Computed values

silicon, point defect Pdᵢ, zero net charge | DFT-PBEsol (remark: rough, as an atom is too loosely held to be harmonic) | Pd–Si stretching force constant for the 4 nearest Si neighbors: 4.2 eV/Å² | bond-stretching force constant k between Pd and its 5th through 10th closest Si atoms: 0.9 eV/Å²